## Sr2BaPbS4 in P2/m, No. 10
PBEsol results
transverse speed of sound in a polycrystal: 2.484 km/s
elastic Debye temperature: 271.8 K

## ZrCoNiSi2 in I-4m2, No. 119, uniaxially strained by +2% along [001], zero transverse strain
LAK results
density of states within about 0.2 eV of the Fermi level: 0.364 states/eV per atom
spin polarisation near the Fermi level: 7.72 %
largest spin moment on one atom: 1.215 μB

## TaIrSi in F-43m
r2SCAN results
lattice constant a: 5.921 Å
density: 12.84 g/cm³
mean distance to the nearest neighbour: 2.564 Å
shortest distance from Ta to its first shell of neighbours: 2.564 Å
longest distance from Ta to its first shell of neighbours: 2.564 Å

## rhombohedral BaTiO3, uniaxial [11-20] strain of +1.5%
SevenNet-l3i5 (machine-learned potential) results
energy relative to the unstrained cell: 0.372 meV/atom
uniaxial stress, positive in tension: 0.621 GPa

## Ba2PdPtTe2 in Pc, No. 7
SevenNet-l3i5 (machine-learned potential) results
bulk modulus: 60 GPa

## Zr2Cu3In2 in R-3m, No. 166, at the lattice parameters of Zr2Ir3In2
BEEF-vdW results
density of states within about 0.2 eV of the Fermi level: 0.696 states/eV per atom

## BaMoF6 in R-3, No. 148
PET-OMat-S (machine-learned potential) results
remark: doubtful
shear modulus (Hill average): 13.59 GPa
Young's modulus (Hill average): 36.69 GPa
elastic constant C11: 60.20 GPa
elastic constant C12: 23.89 GPa
elastic constant C13: 38.26 GPa
elastic constant C33: 46.30 GPa

## Ga3C in R-3m, No. 166
PBEsol results
density of states within about 0.2 eV of the Fermi level: 0.336 states/eV per atom
mean Fermi velocity: 8.499 10⁵ m/s
Drude plasma energy (mean over directions): 7.369 eV
Drude plasma energy (in the basal plane): 7.202 eV
Drude plasma energy (along c): 7.694 eV
resistivity times mean free path, ρλ (mean over directions): 9.225 10⁻¹⁶ Ω m²

## In2GaTe2Se in P-3m1, No. 164, -1.5% biaxial strain parallel to (11-20)
r2SCAN results
remark: doubtful
density of states within about 0.2 eV of the Fermi level: 0.390 states/eV per atom

## Tl2PdClBr3 in Amm2
r2SCAN results
calculated band gap: 0.95 eV

## Sn2Mg2S3Se in Pmm2, No. 25
PBEsol results
volume: 28.4 Å³ per atom

## Al2Se5 in I4/m, No. 87
PBEsol results
shear modulus (Hill average): 23.92 GPa
Young's modulus (Hill average): 55.41 GPa
elastic constant C11: 59.06 GPa
elastic constant C12: -6.13 GPa
elastic constant C13: 14.05 GPa
elastic constant C33: 100.2 GPa

## zinc-blende BeSe, -2.4% biaxial strain parallel to (111)
GFN1-xTB (tight binding) results
volume: 16.3 Å³ per atom

## Sc2ZrPdPt2 in C2/c, No. 15
HSE06 results
volume: 18.7 Å³ per atom

## AgTl4AlSe8 in P-42m
r2SCAN results
volume: 29.6 Å³ per atom

## HgBiAs in R3m
PBEsol results
remark: without LO-TO splitting
highest zone-center phonon: 163 cm⁻¹

## Sr2RuN2 in I4/mmm, No. 139
PBEsol results
lowest optical phonon at the zone centre (negative if imaginary): 106.6 cm⁻¹

## Ga7PSb6 in I-4m2, No. 119
PBEsol results
formation energy: -0.13 eV per atom

## ZrPdAl2 in Cmcm, No. 63
HSE06 results
calculated band gap: 0.00 eV

## VAu4 in I4/mmm
HSE03 results
volume: 16.6 Å³ per atom

## ordered PtSe1.5Te0.5 in P3m1, No. 156, external pressure of 0.5 GPa
rVV10 results
volume: 22.6 Å³ per atom

## L12 TiPd3 in Pm-3m
PBEsol+SOC results
density of states within about 0.2 eV of the Fermi level: 0.612 states/eV per atom

## Ba2In2O5 in C2/m, No. 12
r2SCAN+D3(BJ) results
formation energy: -2.30 eV per atom

## K2SeO4 in I4/mmm, No. 139, at the lattice parameters of K2TeO4
HSE06 results
mean distance to the nearest neighbour: 2.071 Å
mean distance from the Se site to its 6 nearest neighbours: 1.878 Å